{"compound": "ZrNb2Te6", "space_group": "C2/m, No. 12", "system": "2D slab, 1L", "method": "r²SCAN+D3(BJ)", "remark": "doubtful: the cells may differ in a second way, such as a distortion that only some of them made, so their differences needn't come from the stated change", "average nearest-neighbor distance ⟨d_NN⟩ [Å]": 2.818}